With r2SCAN+rVV10, we obtain for Ba1 Cu2 Sr3 in C2/m, No. 12 a V/N of 39.4 A^3/atom.
Calculations on La_{i} in monoclinic lanthanum dititanate with hybrid DFT (HSE06) yield a luminescence band width at 300 K for capture of a hole by the defect with charge +2 of 0.70 eV.
With r2SCAN+rVV10, we obtain for the (100) surface plane of silver nitrite in Imm2, No. 44 (terminated by AgNO2 over AgNO2, from the bulk band edges) an E_vac − E_CBM of 4.37 eV.
With DFT (r2SCAN), we obtain for the (120) surface plane of cuprous oxide in P21/m, No. 11 (terminated by 2 Cu over O and, on the other side, terminated by O over 2 Cu) a mean surface excess energy per unit area of 0.71 J/m² and an isotropic part of the mean tensile surface stress of 0.6 N/m.
Calculations on the (100) surface plane of strontium dialuminate in Pmn21, No. 31 (terminated by Al over 2 O, from the bulk band edges) with DFT (r2SCAN) yield an E_vac − E_CBM of 2.36 eV.
Calculations on P on S's site in SrS3 in P-421m (site 2c at 0 0.5 0.19) with r2SCAN with HSE06 band edges (remark: further charges may be stable) yield a number of unpaired electrons in the 0 charge state of 1 and a number of unpaired electrons in the -1 charge state of 0.00.
Calculations on the (110) surface plane of Mg5 Y3 in Cmmm, No. 65 (terminated by half a plane of Mg over YMg) with DFT (r2SCAN) yield an isotropic part of the surface stress tensor (positive for tension) of 0.4 N/m.
With r2SCAN with HSE06 band edges, we obtain for Bi vacancy in YBiO4 in P2/c (in equilibrium with the phases into which the crystal would decompose) a formation energy E_f of the defect with charge -5 for a Fermi level at the top of the valence band of 15.21 eV.